Simulation summary

[r²SCAN+U] NiIr2O5 (space group Cmcm) (remark: the magnetic order is undecided): magnetic moment = 0.00 μB/atom
[r²SCAN] TiFe3Co4 (space group P4/mmm): compression modulus = 189 GPa
[r²SCAN] HfZn3 (space group R-3m): compression modulus = 113 GPa
[HSE06] NbNSe (space group R-3m): calculated band gap = 0.37 eV
[r²SCAN] SiNCl (space group Pca2_1): calculated band gap = 6.14 eV
[r²SCAN] SrO (space group Pm-3m), (221) surface: surface energy σ = 0.47 J m⁻²
[r²SCANh] Li3Mo4O5N3 (space group C2/m): formation energy = -1.64 eV atom⁻¹
[r²SCAN] Y5ThCo3C6 (space group Imm2): average volume per atom = 16.2 Å^3/atom
[r²SCAN+rVV10] Ag2CoGe2Te5 (space group P2_1/c): formation energy = -0.06 eV atom⁻¹
[r²SCAN+U] V4O9(OH) (space group Aem2): density ρ = 3.38 g/cc
[r²SCAN] NiZrWN4 (space group I4/mcm): density ρ = 8.25 g/cc, cohesive energy Ec = 5.93 eV atom⁻¹
[r²SCAN+rVV10] Sc2Te3 (space group Fddd), (001) surface: ionization energy = 5.16 eV
[r²SCAN+rVV10] GeS4 (space group P1): magnetic moment = 0.00 μB/atom
[r²SCAN] Lu2Zn2O5 (space group P2_1/c): calculated band gap = 1.67 eV
[r²SCAN] NaNbO3 (space group I4/m): density ρ = 3.45 g/cc, decomposition energy ΔEd (compound minus competing phases) = 139 meV/atom, cohesive energy Ec = 5.81 eV atom⁻¹; vs observed: NaNbO3 (lueshite, Pbcm): density = 4.44 g/cm³
[r²SCAN] BaRuI6 (space group Pmma): formation energy = -0.84 eV atom⁻¹
[r²SCAN+U+rVV10] Fe2O3·5H2O (space group C2): formation energy = -1.16 eV atom⁻¹
[r²SCAN+rVV10] Ga2O(CN2)2 (space group Cmc2_1): calculated band gap = 4.31 eV
[r²SCAN+U] Mg2MnAl2V3O2(PO4)4(OH)F (space group P1): modulus of elasticity in shear = 34 GPa, Young's modulus E = 85 GPa
[r²SCAN with spin-orbit coupling in second variation] Y4Co19Ir (space group Imm2): orbital contribution μL to the moment of the most magnetic atom in r²SCAN = 0.101 Bohr magnetons
[HSE06] Ge2SiO6 (space group Pnnm): formation energy = -2.03 eV atom⁻¹
[r²SCAN] Sr2Mg3O5 (space group Cmcm): formation energy = -2.90 eV atom⁻¹
[r²SCAN+rVV10] Pd5Te3 (space group C222_1): average volume per atom = 20.8 Å^3/atom
[r²SCAN] Be4SiN4 (space group Cm), (130) surface (remark: may be polar): surface energy σ = 2.57 J m⁻²
[r²SCAN+U+rVV10] NiCo2SnO6 (space group P-1): formation energy = -1.33 eV atom⁻¹
[r²SCAN+U+rVV10] MnGeTeO6 (space group P6_322): density ρ = 5.63 g/cc, decomposition energy ΔEd (compound minus competing phases) = 38 meV/atom
[r²SCAN] Hf6Zr2C (space group P-3m1): average volume per atom = 20.6 Å^3/atom
[r²SCAN+rVV10] SiTe2Se2 (space group R-3m): density ρ = 5.43 g/cc, decomposition energy ΔEd (compound minus competing phases) = 165 meV/atom, cohesive energy Ec = 3.18 eV atom⁻¹, DOS at EF = 0.33 per eV per atom
[r²SCAN] Mn3PdC (space group Pm-3m): formation energy = -0.22 eV atom⁻¹
[HSE06] ZnSiO3 (space group C2/c): calculated smallest direct band-gap energy Eg,dir = 4.90 eV
[r²SCAN+rVV10] GeSbBr8 (space group P-1): density ρ = 4.06 g/cc, decomposition energy ΔEd (compound minus competing phases) = 11 meV/atom, cohesive energy Ec = 2.46 eV atom⁻¹
[r²SCAN] La2Er2In3Al (space group Fmm2): average volume per atom = 27.4 Å^3/atom